Computed values

TcOsSb4 (P2/m), (101) surface by r²SCAN -> electron work function 4.28 eV